{"compound": "Li8HfO6", "space_group": "R-3", "system": "at 2.5 GPa", "method": "GGA-PBEsol", "remark": "doubtful", "effective mass of electrons [mₑ]": 1.49}
{"compound": "ZrTiSi2O8", "space_group": "Pm", "method": "GGA-PBEsol", "remark": "doubtful", "effective mass of electrons [mₑ]": 2.47}
{"compound": "β-tin nitride", "space_group": "P63/m", "method": "RPBE+D3", "remark": "doubtful: the gap is so narrow that the bands may be inverted", "effective mass of electrons [mₑ]": 0.08}
{"compound": "AlB4N5", "space_group": "R3m", "method": "GFN1-xTB (tight binding)", "effective mass of electrons [mₑ]": 2.52}
{"compound": "Sr2AlSbO6", "space_group": "Fm-3m", "system": "+0.75% uniaxial strain along [110]", "method": "PBE+D4", "effective mass of electrons [mₑ]": 0.25}
{"compound": "tetragonal ordered Mg0.5Zn0.5Cl2", "space_group": "P-4m2", "system": "+2% uniaxial strain along [110], other dimensions held", "method": "r2SCAN+D3(BJ)", "effective mass of electrons [mₑ]": 0.46}
{"compound": "cubic perovskite GeTiO3", "method": "AM05", "effective mass of electrons [mₑ]": 0.28}
{"compound": "hexagonal NbInC2", "space_group": "P63mc", "method": "WC", "effective mass of electrons [mₑ]": 0.49}
{"compound": "ScIn2GaN4", "space_group": "Cm", "method": "revTPSS", "effective mass of electrons [mₑ]": 0.11}
{"compound": "trigonal TiSiC2", "space_group": "P3m1", "system": "on the lattice of ZrSiC2", "method": "GGA-PBEsol", "remark": "doubtful", "effective mass of electrons [mₑ]": 1.19}
{"compound": "marcasite iron disulfide", "system": "+3% biaxial strain in the (001) plane, other dimensions held", "method": "DFT-LDA", "effective mass of electrons [mₑ]": 1.44}
{"compound": "trigonal ordered Ge0.25Si0.75C", "space_group": "P3m1", "system": "+1.5% uniaxial strain along [0001], other dimensions held", "method": "GGA-PBEsol", "effective mass of electrons [mₑ]": 0.35}
{"compound": "trigonal AlGaYN3", "space_group": "P3m1", "method": "DFT-LDA", "effective mass of electrons [mₑ]": 0.23}
{"compound": "zinc-blende GaAs", "space_group": "F-43m", "method": "DFT-LDA", "effective mass of electrons [mₑ]": 0.02, "experimental value": "electron mass = 0.068 m_e (zincblende, 300 K)"}
{"compound": "rhombohedral ordered Si0.5Ge0.5", "space_group": "R3m", "method": "AM05", "effective mass of electrons [mₑ]": 0.26}
{"compound": "Mo2SSe3", "space_group": "P-6m2", "method": "PBE+D3(BJ)", "effective mass of electrons [mₑ]": 0.67}
{"compound": "orthorhombic Zr3SiO8", "space_group": "Immm", "method": "revPBE", "effective mass of electrons [mₑ]": 1.05}
{"compound": "tetragonal TiHfPb2O6", "space_group": "P4mm", "system": "+1.6% biaxial strain in the (001) plane", "method": "GGA-PBEsol", "remark": "doubtful", "effective mass of electrons [mₑ]": 0.84}
{"compound": "monoclinic ordered Ge0.5Si0.5O2", "space_group": "C2", "system": "-1.5% uniaxial strain along [001], other dimensions held", "method": "DFT-LDA", "effective mass of electrons [mₑ]": 0.61}
{"compound": "rhombohedral Ni3CdCs4F12", "space_group": "R-3m", "method": "r²SCAN", "remark": "doubtful", "effective mass of electrons [mₑ]": 7.09}
{"compound": "trigonal ordered In0.25Ga0.75Se", "space_group": "P3m1", "system": "+2% biaxial strain in the (0001) plane, other dimensions held", "method": "r2SCAN+rVV10", "effective mass of electrons [mₑ]": 0.12}
{"compound": "tetragonal BST50", "space_group": "P4/mmm", "system": "at 12 GPa", "method": "DFT-LDA", "effective mass of electrons [mₑ]": 0.50}
{"compound": "rhombohedral Ga2Al5N7", "space_group": "R3m", "method": "GGA-PBEsol", "effective mass of electrons [mₑ]": 0.40}
{"compound": "monoclinic W2ZnMgO8", "space_group": "P2", "system": "-1% uniaxial strain along [001]", "method": "GGA-PBEsol", "effective mass of electrons [mₑ]": 1.61}
{"compound": "monoclinic IrCoSc2O6", "space_group": "C2/m", "method": "optB88-vdW", "remark": "doubtful", "effective mass of electrons [mₑ]": 2.93}
{"compound": "orthorhombic BaRbI3", "space_group": "Pnma", "method": "GGA-PBE", "effective mass of electrons [mₑ]": 0.31}
{"compound": "orthorhombic AgNa3S2", "space_group": "Ibam", "method": "r²SCAN", "effective mass of electrons [mₑ]": 0.41}
{"compound": "cubic lead hafnate", "method": "DFT-LDA", "effective mass of electrons [mₑ]": 0.26}
{"compound": "tetragonal cesium lead iodide", "space_group": "I4/mcm", "system": "+1.2% uniaxial strain along [100]", "method": "AM05", "effective mass of electrons [mₑ]": 0.18}
{"compound": "monoclinic ordered Sn0.125Si0.875C", "space_group": "Pm", "method": "GFN1-xTB (tight binding)", "effective mass of electrons [mₑ]": 0.54}
{"compound": "monoclinic MoTiMn2O7", "space_group": "Cm", "method": "PBEsol+U", "remark": "doubtful", "effective mass of electrons [mₑ]": 2.21}
{"compound": "monoclinic NbTaO5", "space_group": "P21/m", "system": "+1.5% shear strain between [001] and [010]", "method": "GGA-PBEsol", "effective mass of electrons [mₑ]": 0.57}